Calculations on BaSe2Te (#99) with PET-OMAD-S (machine-learned potential) yield a modulus of rigidity (Hill average) of 18.09 GPa, a Hill-averaged Young's modulus of 46.66 GPa, an elastic constant C11 of 87.35 GPa, an elastic constant C12 of 39.43 GPa, an elastic constant C13 of 12.86 GPa and an elastic constant C33 of 50.46 GPa. With PBEsol, we obtain for AuKO8Se2 (#2) a modulus of rigidity (Hill average) of 5.64 GPa, a Hill-averaged Young's modulus of 14.48 GPa, a Poisson's ratio (Voigt–Reuss–Hill average) of 0.283, a longitudinal wave speed cL in a polycrystal of 2.188 km/s and a polycrystalline shear wave velocity of 1.203 km/s. With PET-OMat-S+D3(BJ) (machine-learned potential), we obtain for BeMgSn2As4 (I-4) a modulus of rigidity (Hill average) of 28.22 GPa, a Hill-averaged Young's modulus of 72.80 GPa, an elastic constant C11 of 78.84 GPa, an elastic constant C12 of 47.15 GPa, an elastic constant C13 of 44.76 GPa and an elastic constant C33 of 88.81 GPa. Calculations on AgSScSe (#160) with SevenNet-l3i5 (machine-learned potential) yield a modulus of rigidity (Hill average) of 18.50 GPa, a Hill-averaged Young's modulus of 50.57 GPa, an elastic constant C11 of 84.01 GPa, an elastic constant C12 of 42.28 GPa, an elastic constant C13 of 52.38 GPa and an elastic constant C33 of 123.8 GPa. Calculations on intermetallic ZrPt2Ag (#139) with PET-OMat-S (machine-learned potential) yield a modulus of rigidity (Hill average) of 75.76 GPa, a Hill-averaged Young's modulus of 199.2 GPa, an elastic constant C11 of 235.5 GPa, an elastic constant C12 of 148.6 GPa, an elastic constant C13 of 142.2 GPa and an elastic constant C33 of 279.8 GPa. With BLYP, we obtain for Pb3S3TeZn (#160) (remark: doubtful: it relaxed to a cell whose proportions differ from the given one's by over 8%) a modulus of rigidity (Hill average) of 5.53 GPa, a Hill-averaged Young's modulus of 14.99 GPa, an elastic constant C11 of 44.40 GPa, an elastic constant C12 of 34.90 GPa and an elastic constant C13 of 11.05 GPa. Calculations on the lutetium indium gallium oxide LuIn2GaO6 (#187) with PET-OMat-S (machine-learned potential) yield a modulus of rigidity (Hill average) of 55.77 GPa, a Hill-averaged Young's modulus of 149.0 GPa, an elastic constant C11 of 235.2 GPa, an elastic constant C12 of 151.3 GPa, an elastic constant C13 of 94.52 GPa and an elastic constant C33 of 219.4 GPa. With PBEsol, we obtain for ordered Al0.4In0.6N (#44) a modulus of rigidity (Hill average) of 73.96 GPa, a Hill-averaged Young's modulus of 192.2 GPa, a Poisson's ratio (Voigt–Reuss–Hill average) of 0.299, an empirically predicted hardness HV of 11.17 GPa and a longitudinal wave speed cL in a polycrystal of 6.634 km/s. With MACE-MPA-0 (machine-learned potential), we obtain for the cobalt aluminum gallium silicide Co2Al2GaSi (#74) a modulus of rigidity (Hill average) of 54.76 GPa, a Hill-averaged Young's modulus of 142.3 GPa, a Poisson's ratio (Voigt–Reuss–Hill average) of 0.299, a longitudinal wave speed cL in a polycrystal of 5.965 km/s, a polycrystalline shear wave velocity of 3.195 km/s and a Debye temperature (elastic) of 441.7 K. Calculations on Ba6Sr2MgCa3 (Imm2) with PET-OMAD-S (machine-learned potential) yield a modulus of rigidity (Hill average) of 4.95 GPa, a Hill-averaged Young's modulus of 12.80 GPa, a highest Gamma-point phonon wavenumber of the calculated cell of 130.9 1/cm, a mixing energy relative to Ba2SrCa and Ba2MgCa in the F-43m structure of 11.36 meV per atom, a Poisson's ratio (Voigt–Reuss–Hill average) of 0.292 and a longitudinal wave speed cL in a polycrystal of 2.268 km/s. Calculations on the lanthanum bismuth oxide La3BiO3 (#12) with MACE-MPA-0 (machine-learned potential) yield a modulus of rigidity (Hill average) of 26.16 GPa, a Hill-averaged Young's modulus of 70.17 GPa, a Poisson's ratio (Voigt–Reuss–Hill average) of 0.341, a longitudinal wave speed cL in a polycrystal of 3.922 km/s, a polycrystalline shear wave velocity of 1.927 km/s and a Debye temperature (elastic) of 227.6 K. Calculations on ZrPdCu (I4mm) with PET-MAD-S 1.6 (machine-learned potential) yield a modulus of rigidity (Hill average) of 39.13 GPa, a Hill-averaged Young's modulus of 106.4 GPa, an elastic constant C11 of 145.1 GPa, an elastic constant C12 of 118.9 GPa, an elastic constant C13 of 101.8 GPa and an elastic constant C33 of 213.5 GPa.